Simulation summary

- w-AlN with Be at 12.5% of the metal sites and charge-balancing vacancies at 4.17% of the N sites, zero stress, one Al<sub>42</sub>Be<sub>6</sub>N<sub>46</sub> special quasirandom structure (SQS): r2SCAN+rVV10 average Bader charge of Al 2.50 e, average Bader charge of Be 1.72 e, average Bader charge of N -2.50 e
- wurtzite Al0.67Sc0.33N with Hf on 6.25% of the cation sites and compensating vacancies on 2.08% of the cation sites, stress-free, one quasi-random Al28Sc16Hf3N48 cell: r2SCAN+rVV10 average Bader charge of Al 2.49 e, average Bader charge of Sc 1.88 e, average Bader charge of Hf 2.33 e, average Bader charge of N -2.23 e
- wurtzite AlN with Mg on 12.5% of the cation sites and Ti on 12.5% of the cation sites, stress-free, one quasi-random Al36Mg6Ti6N48 cell: r2SCAN+rVV10 average Bader charge of Al 2.50 e, average Bader charge of Ti 2.04 e, average Bader charge of Mg 1.70 e, average Bader charge of N -2.34 e
- wurtzite AlN with Mg on 8.33% of the cation sites and Ti on 8.33% of the cation sites, (0001) film at 0% biaxial strain, one quasi-random Al40Mg4Ti4N48 cell: r2SCAN+rVV10 average Bader charge of Al 2.50 e, average Bader charge of Mg 1.69 e, average Bader charge of Ti 2.05 e, average Bader charge of N -2.39 e
- rock salt AlN with Ca on 25% of the cation sites and Ta on 12.5% of the cation sites, stress-free, one quasi-random Al30Ca12Ta6N48 cell: r2SCAN+rVV10 average Bader charge of Al 2.49 e, average Bader charge of Ta 2.58 e, average Bader charge of Ca 1.42 e, average Bader charge of N -2.24 e
- m-Hf<sub>0.5</sub>Zr<sub>0.5</sub>O<sub>2</sub> (space group P21/c) with substitutional Al at 12.5% and Si at 6.25% of cation sites plus charge-compensating vacancies at 3.12% of O sites, zero stress, one Hf<sub>13</sub>Zr<sub>13</sub>Al<sub>4</sub>Si<sub>2</sub>O<sub>62</sub> special quasirandom structure (SQS): r2SCAN+rVV10 average Bader charge of Al 2.59 e, average Bader charge of Hf 2.72 e, average Bader charge of Zr 2.68 e, average Bader charge of Si 3.31 e, average Bader charge of O -1.41 e
- monoclinic P21/c ZrO<sub>2</sub> with 12.5% cation-site Al doping and 3.12% of O sites vacant for charge compensation, zero stress, one Zr<sub>28</sub>Al<sub>4</sub>O<sub>62</sub> special quasirandom structure (SQS): r2SCAN+rVV10 average Bader charge of Al 2.60 e, average Bader charge of Zr 2.67 e, average Bader charge of O -1.37 e
- monoclinic P21/c HfO<sub>2</sub> with 6.25% cation-site Al doping and 1.56% of O sites vacant for charge compensation, lattice-matched to the polar phase's (001) plane under -1% biaxial strain, own minimum-energy orientation, cation disorder from a single Hf<sub>30</sub>Al<sub>2</sub>O<sub>63</sub> SQS: r2SCAN+rVV10 average Bader charge of Al 2.59 e, average Bader charge of Hf 2.71 e, average Bader charge of O -1.38 e
- halite-type Al<sub>0.75</sub>Sc<sub>0.25</sub>N with boron replacing 4.17% of the host cations, zero stress, one Al<sub>34</sub>Sc<sub>12</sub>B<sub>2</sub>N<sub>48</sub> special quasirandom structure (SQS): r2SCAN+rVV10 average Bader charge of Al 2.53 e, average Bader charge of Sc 1.89 e, average Bader charge of B 2.24 e, average Bader charge of N -2.36 e
- layered hexagonal Al<sub>0.67</sub>Sc<sub>0.33</sub>N alloyed with La (4.17% of the cation sublattice), flat layers imposed, zero stress, one Al<sub>30</sub>Sc<sub>16</sub>La<sub>2</sub>N<sub>48</sub> special quasirandom structure (SQS): r2SCAN+rVV10 average Bader charge of Al 2.50 e, average Bader charge of Sc 1.88 e, average Bader charge of La 1.76 e, average Bader charge of N -2.26 e
- cubic zinc-blende AlN with 25% of the cations substituted by Lu, zero stress, one Al<sub>36</sub>Lu<sub>12</sub>N<sub>48</sub> special quasirandom structure (SQS): r2SCAN+rVV10 average Bader charge of Al 2.48 e, average Bader charge of Lu 1.90 e, average Bader charge of N -2.34 e
- tetragonal (P42/nmc) ZrO2 with Al on 12.5% of the cation sites, Ti on 6.25% of the cation sites and compensating vacancies on 3.12% of the O sites, stress-free, one quasi-random Zr26Al4Ti2O62 cell: r2SCAN+rVV10 average Bader charge of Al 2.59 e, average Bader charge of Zr 2.69 e, average Bader charge of Ti 2.32 e, average Bader charge of O -1.37 e
- polar o-Hf<sub>0.5</sub>Zr<sub>0.5</sub>O<sub>2</sub> co-doped with cation-site Al (3.12%) and anion-site F (1.56%), zero stress, one Zr<sub>16</sub>Hf<sub>15</sub>AlO<sub>63</sub>F special quasirandom structure (SQS): r2SCAN+rVV10 average Bader charge of Al 2.61 e, average Bader charge of Hf 2.73 e, average Bader charge of Zr 2.69 e, average Bader charge of O -1.36 e, average Bader charge of F -0.87 e
- AlN in the flat-layer P6_3/mmc-type hexagonal structure (planarity imposed), with Mg on 25% and Ta on 12.5% of cation sites, epitaxially strained to the (0001) plane of the wurtzite phase at +2% biaxial strain, single Al<sub>30</sub>Mg<sub>12</sub>Ta<sub>6</sub>N<sub>48</sub> SQS: r2SCAN+rVV10 average Bader charge of Al 2.52 e, average Bader charge of Ta 2.53 e, average Bader charge of Mg 1.70 e, average Bader charge of N -2.32 e
- AlN (wurtzite), Ca content 25% and Si content 25% of cation sites, zero stress, one Al<sub>24</sub>Ca<sub>12</sub>Si<sub>12</sub>N<sub>48</sub> special quasirandom structure (SQS): r2SCAN+rVV10 average Bader charge of Al 2.49 e, average Bader charge of Ca 1.44 e, average Bader charge of Si 3.11 e, average Bader charge of N -2.38 e
- AlN (wurtzite), Zn content 12.5% and Hf content 12.5% of cation sites, zero stress, one Al<sub>36</sub>Zn<sub>6</sub>Hf<sub>6</sub>N<sub>48</sub> special quasirandom structure (SQS): r2SCAN+rVV10 average Bader charge of Al 2.50 e, average Bader charge of Hf 2.33 e, average Bader charge of Zn 1.09 e, average Bader charge of N -2.30 e